First-principles data

We ran transition-state theory with Eckart tunneling on PBE0-D3(BJ)//ωB97X-D3(BJ) on the gas-phase reaction RuCl4 + CH3OH → Ru(CH3O)Cl3 + HCl (remark: the same calculation in ωB97M-V missed its lab check on rates; a ground state's spin is unsure) and found that its log10(k∞/cm³ molecule⁻¹ s⁻¹) at 100 °C is -16.2, its log10(k∞/cm³ molecule⁻¹ s⁻¹) at 200 °C is -15.6, its log10(k∞/cm³ molecule⁻¹ s⁻¹) at 300 °C is -15.2 and its log10(k∞/cm³ molecule⁻¹ s⁻¹) at 400 °C is -14.9. We ran ωB97M-V//PBE0-D3(BJ) on the gas-phase reaction PH2(OtBu) → PH + tBuOH (remark: not checked against measurements; the products need a change of spin) and found that its single-step enthalpy barrier at 298 K is 258.6 kJ mol⁻¹, its single-step Gibbs free energy barrier at 298 K and 1 bar is 257 kJ mol⁻¹, its single-step Gibbs free energy barrier at 500 K and 1 bar is 255 kJ mol⁻¹ and its single-step Gibbs free energy barrier at 700 K and 1 bar is 253 kJ mol⁻¹. When an O atom (neighbours Ga at 1.84 Å (which has 3 O), Zn at 1.99 Å (4 O), In at 2.06 Å (6 O); 3.07 Å from the defect) at an O vacancy holding one H (charge 0; as H on metal; the missing O was bonded to 1 Ga and 2 Zn; nearest metals Ga at 1.8 Å, Zn at 1.9 Å, Zn at 2.1 Å, Zn at 2.8 Å and Zn at 3.8 Å) in low-density amorphous structure of InGaZnO4 at 5.24 grams per cubic centimetre is calculated with HSE06 on r²SCAN geometries (remark: a learned potential made the glass; it may ionize in a larger cell; this form is never the stable one in HSE06), the integrated s spin density within the atom's PAW sphere is 0.008 electrons and the p contribution to the atom's net spin in its projector augmented-wave (PAW) sphere is 0.094 electrons. When randomly placed Al atoms on Ti sites in Al3Ti (space group I4/mmm) (D022 structure, 12.0 per 100 lattice sites, or 48% of the Ti sites, atoms at rest, averaged over directions) is calculated with PBEsol + Kubo-Greenwood (remark: not checked against measurements; a cell changed shape, which a film might not allow), the residual resistivity ρ0 is 81.1 μΩ·cm and the concentration-normalised residual resistivity of the defects is 6.8 μΩ cm per % of sites.